Computed values

Q: What does r2SCAN-D4//ωB97X-D3(BJ) give for gas-phase Cr(CO)5(NH3) fragmentation yielding Cr(CO)4(NH3) and CO (remark: not checked against measurements)?
A: The bond strength (BDE, 0 K) is 1.72 eV.

Q: What does B2GP-PLYP-D3(BJ)//ωB97X-D3(BJ) give for the gas-phase dissociation BMe2(NC4H8) → BMe(NC4H8) + CH3 (ligand: pyrrolidino) (remark: not checked against measurements)?
A: The bond strength (BDE, 0 K) is 4.31 eV.

Q: What does ωB97M-V//ωB97X-D3(BJ) give for the gas-phase dissociation CoCl2(thf) → CoCl(thf) + Cl (thf: tetrahydrofuran) (remark: not checked against measurements)?
A: The bond strength (BDE, 0 K) is 3.82 eV.

Task: estimate the CCSD(T)//ωB97X-D3(BJ) result for the gas-phase dissociation VEtCl3 → VEtCl2 + Cl (remark: not checked against measurements; some of this molecule's thresholds have a large triples correction).
Answer: bond strength (BDE, 0 K) 3.48 eV

Task: estimate the B2GP-PLYP-D3(BJ)//ωB97X-D3(BJ) result for the gas-phase dissociation Hf(iPr)(NMe2)3 → Hf(iPr)(NMe2)2 + NMe2 (remark: not checked against measurements).
Answer: bond strength (BDE, 0 K) 4.37 eV

Task: estimate the B2GP-PLYP-D3(BJ)//ωB97X-D3(BJ) result for the gas-phase dissociation MnCp(CO)(PH3) → Mn(CO)(PH3) + Cp (remark: not checked against measurements; a ground state's spin is unsure; spin-contaminated).
Answer: bond strength (BDE, 0 K) 3.76 eV

Task: estimate the ωB97M-V//ωB97X-D3(BJ) result for the gas-phase dissociation YH(NEtMe)2 → YH(NEtMe) + NEtMe (remark: not checked against measurements).
Answer: bond strength (BDE, 0 K) 3.71 eV

Task: estimate the B2GP-PLYP-D3(BJ)//ωB97X-D3(BJ) result for the gas-phase dissociation SbMe2(NHtBu) → SbMe(NHtBu) + CH3 (remark: not checked against measurements).
Answer: bond strength (BDE, 0 K) 2.37 eV

Q: What does B2GP-PLYP-D3(BJ)//ωB97X-D3(BJ) give for the dissociation of AsCl2(NiPr2) into AsCl(NiPr2) and Cl in the gas phase (remark: not checked against measurements)?
A: The bond strength (BDE, 0 K) is 3.29 eV.

Task: estimate the B2GP-PLYP-D3(BJ)//ωB97X-D3(BJ) result for the gas-phase dissociation MnCp(CO)2(N2) → MnCp(CO)2 + N2 (remark: not checked against measurements; the double hybrid and the other functionals disagree; a ground state's spin is unsure; spin-contaminated).
Answer: bond strength (BDE, 0 K) 1.88 eV

Task: estimate the r2SCAN-D4//ωB97X-D3(BJ) result for the gas-phase dissociation V(NtBu)H3 → V(NtBu)H2 + H (remark: not checked against measurements).
Answer: bond strength (BDE, 0 K) 2.41 eV

Task: estimate the CCSD(T)//ωB97X-D3(BJ) result for the gas-phase dissociation BMe3(NHMe2) → BMe3 + HNMe2 (remark: not checked against measurements).
Answer: bond strength (BDE, 0 K) 0.84 eV

Q: What does B2GP-PLYP-D3(BJ)//ωB97X-D3(BJ) give for the gas-phase dissociation MnCp(CO)(PF3) → Mn(CO)(PF3) + Cp (remark: not checked against measurements; a ground state's spin is unsure; spin-contaminated)?
A: The bond strength (BDE, 0 K) is 4.05 eV.

Task: estimate the r2SCAN-D4//ωB97X-D3(BJ) result for the gas-phase dissociation Co(vtms)(CO)(NO) → Co(CO)(NO) + SiMe3(vinyl) (vtms: vinyltrimethylsilane) (remark: not checked against measurements).
Answer: bond strength (BDE, 0 K) 1.96 eV

Q: What does PBE0-D3(BJ)//ωB97X-D3(BJ) give for the gas-phase dissociation Ti(CH2Ph)Cl3 → Ti(CH2Ph)Cl2 + Cl (remark: not checked against measurements)?
A: The bond strength (BDE, 0 K) is 3.82 eV.

Task: estimate the B2GP-PLYP-D3(BJ)//ωB97X-D3(BJ) result for the gas-phase dissociation TeH(NHtBu) → TeH + NHtBu (remark: not checked against measurements).
Answer: bond strength (BDE, 0 K) 1.95 eV

Task: estimate the B2GP-PLYP-D3(BJ)//ωB97X-D3(BJ) result for the gas-phase dissociation CoFCl(tmeda) → CoFCl + tmeda (tmeda: tetramethylethylenediamine) (remark: not checked against measurements).
Answer: bond strength (BDE, 0 K) 2.41 eV

Task: estimate the CCSD(T)//ωB97X-D3(BJ) result for gas-phase W(CO)3(N2) fragmentation yielding W(CO)3 and N2 (remark: not checked against measurements).
Answer: bond strength (BDE, 0 K) 0.93 eV

Q: What does ωB97M-V//ωB97X-D3(BJ) give for the gas-phase dissociation Zr(OMe)4(NCMe) → Zr(OMe)3(NCMe) + OCH3 (NCMe: acetonitrile) (remark: not checked against measurements)?
A: The bond strength (BDE, 0 K) is 4.16 eV.

Task: estimate the CCSD(T)//ωB97X-D3(BJ) result for the gas-phase dissociation AsCl2(OtBu) → AsCl(OtBu) + Cl (remark: not checked against measurements).
Answer: bond strength (BDE, 0 K) 3.29 eV

Q: What does CCSD(T)//ωB97X-D3(BJ) give for the gas-phase dissociation nacnac → CH3NC(CH3)CHCCH3 + NMe (parent molecule: the neutral radical of the N,N'-dimethyl-2,4-pentanediiminato ligand) (remark: not checked against measurements)?
A: The bond strength (BDE, 0 K) is 4.10 eV.

Q: What does CCSD(T)//ωB97X-D3(BJ) give for the gas-phase dissociation SeH(OSiMe3) → SeH + OSiMe3 (remark: not checked against measurements)?
A: The bond strength (BDE, 0 K) is 2.74 eV.

Q: What does CCSD(T)//ωB97X-D3(BJ) give for the gas-phase dissociation SiCl3(OtBu) → SiCl2(OtBu) + Cl (remark: not checked against measurements)?
A: The bond strength (BDE, 0 K) is 4.82 eV.

Task: estimate the PBE0-D3(BJ)//ωB97X-D3(BJ) result for the gas-phase dissociation SeH(NHtBu) → SeH + NHtBu (remark: not checked against measurements).
Answer: bond strength (BDE, 0 K) 2.20 eV

Q: What does CCSD(T)//ωB97X-D3(BJ) give for the gas-phase dissociation HfCl3(OEt) → HfCl3 + OEt (remark: not checked against measurements; a structure keeps a stray imaginary mode)?
A: The bond strength (BDE, 0 K) is 5.47 eV.

Task: estimate the r2SCAN-D4//ωB97X-D3(BJ) result for the gas-phase dissociation Hf(CF3)(NMe2)3 → Hf(CF3)(NMe2)2 + NMe2 (remark: not checked against measurements).
Answer: bond strength (BDE, 0 K) 4.06 eV

Q: What does PBE0-D3(BJ)//ωB97X-D3(BJ) give for the gas-phase dissociation Se(NEt2)(OH) → Se(NEt2) + OH (remark: not checked against measurements)?
A: The bond strength (BDE, 0 K) is 2.47 eV.

Q: What does B2GP-PLYP-D3(BJ)//ωB97X-D3(BJ) give for the gas-phase dissociation Si(OMe)3(acac) → Si(OMe)2(acac) + OCH3 (acac: acetylacetonato) (remark: not checked against measurements)?
A: The bond strength (BDE, 0 K) is 3.06 eV.

Q: What does CCSD(T)//ωB97X-D3(BJ) give for the dissociation of BH2(NiPr2) into BH(NiPr2) and H in the gas phase (remark: not checked against measurements)?
A: The bond strength (BDE, 0 K) is 4.50 eV.

Task: estimate the ωB97M-V//ωB97X-D3(BJ) result for the gas-phase dissociation Fe(CO)4(NMe3) → Fe(CO)4 + NMe3 (remark: not checked against measurements; the double hybrid and the other functionals disagree; a ground state's spin is unsure).
Answer: bond strength (BDE, 0 K) 1.03 eV

Task: estimate the B2GP-PLYP-D3(BJ)//ωB97X-D3(BJ) result for the gas-phase dissociation SbCl2(NHtBu) → SbCl(NHtBu) + Cl (remark: not checked against measurements).
Answer: bond strength (BDE, 0 K) 3.47 eV

Task: estimate the r2SCAN-D4//ωB97X-D3(BJ) result for the gas-phase dissociation WCl5(OtBu) → WCl4(OtBu) + Cl (remark: not checked against measurements).
Answer: bond strength (BDE, 0 K) 2.65 eV